First-principles data

compound	symmetry	system	method	result
LiAg3Ru2O6	C2/m	(010) surface, 8.9 Å film	r2SCAN+rVV10	total magnetic moment per atom 0.22 Bohr magnetons per atom
NbRh	Pmma	Cd substituting for Rh (site 1 of 2), 1 in 12	HSE06	substitution energy 2.08 eV